Simulation summary

Calculations on KLiBaH4 [Cmcm, No. 63] with r2SCAN yield an average QTAIM atomic volume of K of 20.9 Å^3, an average QTAIM atomic volume of Li of 3.6 Å^3, an average QTAIM atomic volume of Ba of 28.3 Å^3 and an average QTAIM atomic volume of H of 14.6 Å^3.
Calculations on Fr2MnI5 [I4mm, No. 107] with r2SCAN+U+rVV10 shifted to the HSE06 gap yield a long-wavelength limit of the optical refractive index n∞ of 2.70, an ε∞ of 7.30, a 589 nm refractive index of 1.65, a long-wavelength birefringence of 0.703, an optical birefringence at 589 nm of 0.107 and an E_onset (direct absorption, α = 1/μm) of 0.76 eV.
With r2SCAN, we obtain for Ca3Ga2As4 [Pnnm, No. 58] a conduction-band effective mass of 0.16 m0.
Calculations on SrBiNpO6 [P-31c, No. 163] with r2SCAN shifted to the HSE06 gap yield a long-wavelength limit of the optical refractive index n∞ of 2.15, an ε∞ of 4.63, a 589 nm refractive index of 2.25, a long-wavelength birefringence of 0.268, an optical birefringence at 589 nm of 0.318 and a Vd of 15.
With HSE06, we obtain for Na3MoBr7 [Cm, No. 8] a theoretical lowest direct bandgap of 1.45 eV.
Calculations on Sr2ScO3Cl [P4/nmm, No. 129] with r2SCAN shifted to the HSE06 gap yield a long-wavelength limit of the optical refractive index n∞ of 1.86, an ε∞ of 3.46, a 589 nm refractive index of 1.89, a long-wavelength birefringence of 0.016, an optical birefringence at 589 nm of 0.016 and a Vd of 42.
Calculations on Ru-99 Moessbauer spectrometry of CaRuGa4 [Pmma, No. 51] with r2SCAN yield a δ(Ru) relative to metallic Ru of -0.33 mm/s, a ruthenium nuclear quadrupole coupling e²Qq of 0.14 mm/s, an electric field gradient Vzz at Ru of 1.75 ×10²¹ V/m² and an asymmetry parameter of the electric field gradient at Ru of 0.88.
With r2SCAN, we obtain for MnPdZn2 [Fm-3m] a CIELAB lightness L* of 77, a colour parameter a* of 8, a yellowness (b*) of 24 and a CIELAB chroma C* of 25.